{"compound": "periclase (MgO)", "system": "Ti dopant on a Mg site, charge +2, atom: Mg with 6 O at 2.05 to 2.15 Å, 3.0 Å from the defect", "method": "r2SCAN", "Mg Bader charge q (ground state) [e]": 1.67, "Bader charge difference Δq of Mg (defective minus pristine crystal) [e]": 0.00}